{"compound": "BC2Ta6Zr3", "space_group": "C2/m", "method": "AM05", "remark": "doubtful: it includes the strain energy of another functional's geometry", "enthalpy of formation [eV per atom]": -0.3}
{"compound": "Ba2O9SrW2", "space_group": "R-3m", "method": "PBEsol", "enthalpy of formation [eV per atom]": -2.8}
{"compound": "ZrTaSe2Te2", "space_group": "P3m1", "method": "r2SCAN+rVV10", "enthalpy of formation [eV per atom]": -0.9}
{"compound": "Al6Mn3NbV2", "space_group": "Imm2", "method": "LDA", "enthalpy of formation [eV per atom]": -0.3}
{"compound": "Mg2PSb3Si2", "space_group": "C2", "method": "OFR2", "enthalpy of formation [eV per atom]": -0.1}
{"compound": "Cl6Hg2Mg", "space_group": "C2/m", "method": "LDA", "enthalpy of formation [eV per atom]": -1.2}
{"compound": "Ge3Pd4Pt2", "space_group": "Amm2", "method": "LDA", "enthalpy of formation [eV per atom]": -0.5}
{"compound": "Cu2MgSeSnTe3", "space_group": "Cm", "method": "PET-MAD-S 1.6+D3(BJ) (machine-learned potential)", "enthalpy of formation [eV per atom]": -0.4}
{"compound": "Ca2Pt3Rh", "space_group": "R-3m", "method": "PET-OMAD-S (machine-learned potential)", "enthalpy of formation [eV per atom]": -0.8}
{"compound": "Mg3CdTe4", "space_group": "P-43m", "method": "rSCAN", "enthalpy of formation [eV per atom]": -0.9}
{"compound": "Br4RbSTa", "space_group": "C2", "method": "PET-OMat-S+D3(BJ) (machine-learned potential)", "enthalpy of formation [eV per atom]": -1.4}
{"compound": "CdMg3STe3", "space_group": "R3m", "method": "TM", "enthalpy of formation [eV per atom]": -0.8}
{"compound": "AlGa2H3K3Sb3", "space_group": "Cm", "method": "PBEsol", "enthalpy of formation [eV per atom]": -0.3}
{"compound": "Cu3SnTe4", "space_group": "I-42m", "method": "r2SCAN", "enthalpy of formation [eV per atom]": -0.2}
{"compound": "Ba2HgP2", "space_group": "I4/mmm", "method": "SOGGA", "enthalpy of formation [eV per atom]": -0.8}
{"compound": "Mg2Mn2SiGe", "space_group": "Imma", "method": "SevenNet-0 (machine-learned potential)", "remark": "not the ground state", "enthalpy of formation [eV per atom]": -0.2}
{"compound": "Na4SSe", "space_group": "P4/mmm", "method": "MS2", "enthalpy of formation [eV per atom]": -1.2}
{"compound": "Ag2S2SiTe2Zn", "space_group": "C2", "method": "HSE06", "enthalpy of formation [eV per atom]": -0.4}
{"compound": "Y2GaSb4", "space_group": "P-4m2", "method": "optB88-vdW", "enthalpy of formation [eV per atom]": -0.6}
{"compound": "B4ScW2", "space_group": "Immm", "method": "LDA", "enthalpy of formation [eV per atom]": -0.7}
{"compound": "Ca2Pd", "space_group": "I4/mcm", "method": "BEEF-vdW", "enthalpy of formation [eV per atom]": -0.5}
{"compound": "TaNiAl", "space_group": "P-6m2", "method": "WC", "remark": "doubtful: it includes the strain energy of another functional's geometry", "enthalpy of formation [eV per atom]": -0.3}
{"compound": "Sr4ZnAl", "space_group": "P4/mmm", "method": "PET-OMat-S (machine-learned potential)", "enthalpy of formation [eV per atom]": -0.1}
{"compound": "NbTa3Ti2W6", "space_group": "Immm", "method": "r2SCAN", "enthalpy of formation [eV per atom]": 0.0}